Crystal & Symmetry & Case & Functional & Result \\
\hline
cubic GaAs & - & Be–O defect pair (Be$_\text{Ga}$–O$_\text{As}$), minimum-energy configuration at every charge state & DFT-r2SCAN & algebraically smallest eigenvalue of P$_{ij}$, the elastic dipole tensor, in the 0 charge state (positive if the crystal expands) -15.5 eV; median of the three elastic dipole tensor eigenvalues for the defect with charge 0 (positive when the crystal tends to expand) -15.5 eV; largest principal value of the elastic dipole tensor in charge state 0 (positive for lattice expansion) -2.9 eV \\
wurtzite AlN & P6$_{3}$mc & Be–Be defect pair (Be$_\text{Al}$–Be$_\text{Al}$), charge -1, spin 1/2, about Cs symmetry, nucleus: N with 4 Al at 1.88 to 1.91 Å, 2.89 Å from the atom with the most spin, mean of 2 alike & r²SCAN on HSE06 geometries & ¹⁴N NQCC 0.13 MHz; atomic spin population (Voronoi partitioning) 0.034 electrons \\